DFT results

HSE06 predicts that CaAg2SiSe4 [I222] has a net spin moment of 0.00 μ_B/atom. r2SCAN+rVV10 gives the (110) surface of Pb3TiO6 [C2/m] an E_vac − E_VBM (semilocal DFT) of 4.76 eV and an electron affinity (semilocal DFT) of 3.51 eV. r2SCAN+rVV10 predicts that the (01-11) face of Sr2(CN2)F2 [P-3m1] has a specific surface energy of 0.50 J/m^2. r²SCAN gives Nb3Au2 [I4/mmm] a net spin moment of 0.00 μ_B/atom. G0W0 with spin-orbit coupling predicts that LaIn3S6 [P2_1/m] has a computed E_gap of 2.02 eV. r2SCAN+rVV10 predicts that Sr8As5Br [I-4] has a net spin moment of 0.00 μ_B/atom. HSE06 gives orthorhombic Ba2SiO4 an E_form of -3.09 eV/atom. When Ba2SiO4 (Pnma) is measured, the formation enthalpy is -2287.8 kJ/mol (298 K). the study of doping limits (r2SCAN, against HSE06's band edges) predicts that M-TbTaO4 has an n-type Fermi-level limit below EC of 0.48 eV and an E_pin(p-type) − E_VBM of 1.10 eV. r2SCAN+U+rVV10 gives the (121) face of perovskite YVO3 [Pnma] an IP of 4.40 eV. r²SCAN predicts that Mn3Co2 [P4132] has a net spin moment of 2.12 μ_B/atom. derived from a search for surface states (r2SCAN) predicts that MgCN2 [R-3m] has a surface band gap as a percentage of the bulk gap at the semi-local level of 100 %. HSE06 predicts that Mg3Ta2O8 [C2/c] has a computed minimum vertical gap between the valence and conduction bands of 6.28 eV and a computed band gap with SOC of 6.23 eV. r²SCAN predicts that LaAc4Pt4 [C2/m] has an average volume per atom of 32.6 Å³/atom. r2SCAN+U+rVV10 gives InCrTeO6 [P321] a shear modulus G of 88 GPa and a Young modulus of 229 GPa. the study of adsorption in HSE06+D4 (starting from r2SCAN+rVV10's structures) gives the (110) surface of Mg3CdTe4 [P-43m] (slab: large) a CO adsorption energy (HSE06+D4) of -0.59 eV. r2SCANh gives Mg2Sn2(SO4)5(SeO4) [P1] an E_form of -1.64 eV/atom.